Calculated properties

r2SCAN+U gives V3MoO6 (R3, #146) an energy gain of the lowest magnetic state found (collinear or noncollinear) over the trial's own order of 0.0 meV per magnetic atom, a non-collinear energy gain ΔE at fixed cell and atomic positions of 0.0 meV per magnetic atom, a noncollinear (NCL) energy gain ΔE vs. the lowest collinear (CL) state of 0.0 meV per magnetic atom, an E(lowest coplanar or collinear) − E(noncoplanar) of 0.0 meV per magnetic atom, an E_FM − E_min (minimum over collinear and non-collinear orders) of 63.7 meV per magnetic atom and a magnetisation with non-collinear order allowed of 0.00 T.

r2SCAN+U gives KNa2FeO3 (Pnma, #62) an energy gain of the lowest magnetic state found (collinear or noncollinear) over the trial's own order of 0.0 meV per magnetic atom, a non-collinear energy gain ΔE at fixed cell and atomic positions of 0.0 meV per magnetic atom, a noncollinear (NCL) energy gain ΔE vs. the lowest collinear (CL) state of 0.0 meV per magnetic atom, an E(lowest coplanar or collinear) − E(noncoplanar) of 0.0 meV per magnetic atom, an E_FM − E_min (minimum over collinear and non-collinear orders) of 164 meV per magnetic atom and a magnetisation with non-collinear order allowed of 0.00 T.

r2SCAN gives perovskite YRuO3 an energy gain of the lowest magnetic state found (collinear or noncollinear) over the trial's own order of 0.0 meV per magnetic atom, a non-collinear energy gain ΔE at fixed cell and atomic positions of 0.0 meV per magnetic atom, a noncollinear (NCL) energy gain ΔE vs. the lowest collinear (CL) state of 0.0 meV per magnetic atom, an E(lowest coplanar or collinear) − E(noncoplanar) of 0.0 meV per magnetic atom, an E_FM − E_min (minimum over collinear and non-collinear orders) of 8.8 meV per magnetic atom and a magnetisation with non-collinear order allowed of 0.00 T.

r2SCAN+U predicts that Sr2FeAlO6 (P4/mmm, #123) has an energy gain of the lowest magnetic state found (collinear or noncollinear) over the trial's own order of 0.0 meV per magnetic atom, a non-collinear energy gain ΔE at fixed cell and atomic positions of 0.0 meV per magnetic atom, a noncollinear (NCL) energy gain ΔE vs. the lowest collinear (CL) state of 0.0 meV per magnetic atom, an E(lowest coplanar or collinear) − E(noncoplanar) of 0.0 meV per magnetic atom, an E_FM − E_min (minimum over collinear and non-collinear orders) of 0.0 meV per magnetic atom and a magnetisation with non-collinear order allowed of 0.44 T.